Calculated properties

| Crystal | Space group | System | Method | Remark | Result |
|---|---|---|---|---|---|
| Ti-Nb-Pt compound Ti₂NbPt₃ | Imma | - | GGA-PBEsol | - | total magnetic moment per atom 0.04 μB/atom |
| palladium thallium chloride PdTl₂Cl₆ | Fm-3m | (111) slab, 11.2 Å thick film | GGA-PBEsol | - | electron affinity 5.83 eV |
| Mo-Pd compound MoPd₂ | Cmcm | (100) slab, 4.1 Å thick film | r2SCAN+SOC | - | vacuum work function 5.17 eV |
| C1 Cd1 N2 | R-3m | - | HSEsol | - | calculated largest gap near EF 3.539 eV; calculated gap between the highest occupied and lowest unoccupied levels 3.539 eV |
| iron iridium oxide FeIrO₄ | I4₁md | Co-on-Fe substitution (CoFe), 1/4 substitution | r2SCAN+rVV10 | doubtful: the cells may be in different spin or electronic states, so their differences needn't come from the stated change | total spin moment per cell 1.604 μB |
| rock-salt RuH | - | - | OFR2 | - | calculated E_gap 0.00 eV |
| Hf1 Pt2 S2 Se4 | C2/m | 2D slab, 2L | HSE06+D3 | - | cleavage energy Ecl 0.31 J/m^2 |
| Mg-In-Ga compound Mg₅In₂Ga | C2/m | neutral Mg vacancy (VMg) (next to 4 Ga and 8 Mg), supercell size: 32 atoms, reference: pure elements | HSE | doubtful: it includes the strain energy of another functional's geometry | ΔEf 0.42 eV |
| titanium manganese telluride Ti₂MnTe₆ | - | neutral Te vacancy (VTe) (next to 1 Mn and 2 Ti) in a sheet, 27-atom simulation cell | HISS | doubtful: this k-mesh is coarse for a metal | vacuum work function 4.98 eV |
| Nb1 Rb3 Se2 Te2 | Fmm2 | - | optB88-vdW | - | volume per atom 39.6 Å³/atom |
| HfPtNi4 | F-43m | neutral Hf-on-Ni antisite, 24-atom cell | GGA-PBEsol | - | average DOS within approximately ±0.4 eV of the Fermi level 0.916 states/eV per atom |
| lithium manganese chloride LiMnCl₃ | R-3 | - | r2SCAN+rVV10 | - | modulus of rigidity (Hill average) 16.75 GPa; Hill Young's modulus EH 43.72 GPa; elastic stiffness coefficient c11 62.72 GPa; elastic stiffness coefficient c12 27.80 GPa; elastic stiffness coefficient c13 23.69 GPa; elastic stiffness coefficient c33 61.45 GPa |
| SrIn2SnO6 | R-3 | (11-20) surface, 11.1 Å film | HISS+SOC | - | calculated direct gap Eg,dir 4.067 eV |
| barium strontium tantalum oxide Ba₃SrTa₂O₉ | P-3m1 | Zn-on-Ta substitution (ZnTa), 1/4 substitution | r2SCAN+rVV10 | - | total spin moment per cell 3 μB; largest local spin magnetic moment μ_spin 0.616 μB |
| hafnium sulfide Hf₂S₃ | R-3 | neutral Hf vacancy (VHf) (site 1 of 3), 30-atom host supercell, S-rich regime | r²SCAN | - | ΔEf -3.37 eV |
| lanthanum bismuth oxide LaBiO₄ | P2₁/c | Hf-on-Bi substitution (HfBi), 1/4 substitution | r²SCAN | - | total spin moment per cell 1 μB; largest local spin magnetic moment μ_spin 0.180 μB |
| calcium yttrium arsenide CaY₂As₂ | P4/mbm | - | WC | - | calculated E_gap 0.00 eV |
| Zr6BiSb | Pm-3 | Ag substituting for Bi, 1 in 4 | GGA-PBEsol | - | ΔE_sub 0.81 eV |
| calcium iridium oxide Ca₅Ir₃O₁₂ | P-62m | Na-on-Ir substitution (NaIr), 1/6 substitution | TM | - | average DOS within approximately ±0.4 eV of the Fermi level 0.575 states/eV per atom |
| Ba-Ir-Ga compound BaIrGa₂ | R-3m | (11-20) slab, 12.8 Å thick film | HSE | - | average DOS within approximately ±0.2 eV of the Fermi level 0.443 states/eV per atom |
| Ta3WCu4Al4 | Cm | Nb substituting for Ta (next to 7 Al, 5 Cu, 1 Ta and 3 W), 1 in 9 | HSE | - | average DOS within approximately ±0.4 eV of the Fermi level 0.279 states/eV per atom |
| sodium lithium rhodium chloride Na₂LiRhCl₆ | R3 | neutral antisite Rh on the Na sublattice (RhNa) (site 2 of 2), 30-atom simulation cell | optB88-vdW | - | total spin moment per cell 2 μB; largest local spin magnetic moment μ_spin 0.758 μB |
| (100)-oriented Mg2 S4 Se1 Zn3 surface | Imm2 | 7.8 Å thick film | MACE-MPA-0+D3(BJ) (machine-learned potential) | - | surface energy σ 0.64 J/m^2 |
| CaMg3 | P63/mmc | - | r2SCAN+SOC | - | average DOS within approximately ±0.4 eV of the Fermi level 0.550 states/eV per atom |